When Kr (fcc, Fm-3m) is measured, the exciton binding energy is 1.53 eV (Wannier series Rydberg, fitted for n >= 2). When Kr (solid, Fm-3m) is measured, the refractive index is 1.346 (at 546.1 nm, solid at the triple point).
Q: What does HSE06+BSE give for Kr (P63/mmc)?
A: The binding energy of the lowest direct exciton is 2.017 eV, the energy of the lowest bright exciton is 6.630 eV and the refractive index at 589 nm with excitons is 1.463.

Q: What does HSE06+BSE give for zircon VGdO$_{4}$ (+1.5% axial strain in the [110] direction) (remark: doubtful)?
A: The binding energy of the lowest direct exciton is 1.355 eV and the refractive index at 589 nm with excitons is 2.148.

Task: estimate the HSE06+BSE result for MgTeMoO$_{6}$ (P2$_{1}$2$_{1}$2, orthorhombic).
Answer: binding energy of the lowest direct exciton 0.805 eV, energy of the lowest bright exciton 3.440 eV and refractive index at 589 nm with excitons 2.329

Task: estimate the G0W0+BSE result for C$_{2}$H$_{2}$N$_{2}$O (Pnma, orthorhombic).
Answer: binding energy of the lowest direct exciton 3.455 eV, energy of the lowest bright exciton 6.306 eV and refractive index at 589 nm with excitons 1.564

Task: estimate the HSE06+BSE result for ZnTl$_{2}$F$_{4}$ (I4/mmm, tetragonal) (+2% biaxial strain parallel to (001)).
Answer: binding energy of the lowest direct exciton 0.626 eV, onset of strong absorption (10 per μm) 4.360 eV, reflectance at 589 nm 11.56 % and refractive index at 589 nm 2.030

Q: What does HSE06+BSE give for Ge2ZrF8 (C2/m)?
A: The binding energy of the lowest direct exciton is 1.193 eV, the energy of the lowest bright exciton is 4.491 eV and the refractive index at 589 nm with excitons is 1.861.

Experiment gives MgGeO3 (phase not stated) at ambient pressure a refractive index of 1.759 (at 589 nm, greatest principal value).
Task: estimate the HSE06+BSE result for MgGeO3 (P21/m) (at 1 GPa).
Answer: binding energy of the lowest direct exciton 0.707 eV, energy of the lowest bright exciton 4.693 eV and refractive index at 589 nm with excitons 1.803

Task: estimate the HSE06+BSE result for SiGeO$_{4}$ (I$\bar{4}$, tetragonal) (shear strain of +3.6% between the [100] and [001] directions).
Answer: binding energy of the lowest direct exciton 1.472 eV and refractive index at 589 nm with excitons 1.643

Task: estimate the HSE06+BSE result for CsScZnF6 (P312).
Answer: binding energy of the lowest direct exciton 2.497 eV, energy of the lowest bright exciton 5.374 eV and refractive index at 589 nm with excitons 1.508

Task: estimate the HSE06+BSE result for TiHfFeLiO$_{6}$ (R3, rhombohedral).
Answer: binding energy of the lowest direct exciton 0.858 eV, energy of the lowest bright exciton 3.823 eV and refractive index at 589 nm with excitons 2.231

Q: What does HSE06+BSE give for LaFI$_{2}$ (P6$_{3}$/mmc, hexagonal) (remark: doubtful)?
A: The binding energy of the lowest direct exciton is 0.544 eV, the energy of the lowest bright exciton is 3.214 eV and the refractive index at 589 nm with excitons is 2.263.

Experiment gives ZrTiO4 (Pbcn) a refractive index of 2.2 (film, at 500 nm).
Q: What does G0W0+BSE give for ZrTiO4 (P-421m)?
A: The binding energy of the lowest direct exciton is 0.582 eV and the refractive index at 589 nm with excitons is 2.449.